First-principles data

r2SCAN ΔSCF on r2SCAN+rVV10 geometries gives a Cl atom (in Cl3Zr; bonded to Zr; one of 2 alike) of the adsorbed product of the step O-H* + ZrCl4 → O-ZrCl3* + HCl on hydroxylated (010) face of beta-Ga2O3 bearing 5.8 terminal and 5.8 bridging OH groups per square nanometer (at a coverage of 0.73/nm²) (remark: not checked against measurements; the product may have lower forms) a Cl 2p3/2 binding energy shift relative to Cl bonded to Zr in gas-phase ZrCl4 of -2.72 eV, an initial-state contribution to the Cl 2p3/2 core-level shift relative to Cl bonded to Zr in gas-phase ZrCl4 of -1.71 eV and a final-state relaxation contribution to the Cl 2p3/2 chemical shift from chlorine bonded to zirconium in the free ZrCl4 molecule of -1.01 eV. PBEsol ΔSCF on r2SCAN+rVV10 geometries gives a C atom (bonded to H and C, and to 2 Ru of the surface) of intact adsorbed C2H2 on 1 ML H(fcc)/Ru(0001) (at a coverage of 0.99/nm²) (remark: not checked against measurements; at best metastable, as a reacted form is lower; a bond of the surface opens) a C 1s core-level shift relative to C bonded to H and C in gas-phase C2H2 (adsorbate-free surface's work function added) of -2.64 eV. HSE06 predicts that O interstitial near the amorphous HfO2/amorphous Al2O3 interface (0.9 Å from interface 2 in a-Al2O3, bonded to 2 O for q = +2 and to 2 Al + 2 Hf for q = -2) (remark: one site in one model; the glass itself may hold the carrier; the defect moves or rebonds away from this site; not converged with the cell's size; its depth differs with its charge; this method missed its lab check; includes rebonding) has a configuration-coordinate difference ΔQ between the +2 and 0 charge states of 31.2 amu^½ Å. PBEsol gives interstitial N in zinc-blende BP [F-43m] (charge -1) (remark: from a small supercell, whose images affect the defect strongly; rough, as an atom is too loosely held to be harmonic) a N–B stretching force constant for the nearest B atom of 30.9 eV/Å², a N–P stretching force constant for the nearest P atom of 35.2 eV/Å², a radial N–P force constant kr (2nd closest neighbouring P atom) of 0.9 eV/Å² and a radial N–B force constant kr (2nd closest neighbouring B atom) of 2.6 eV/Å².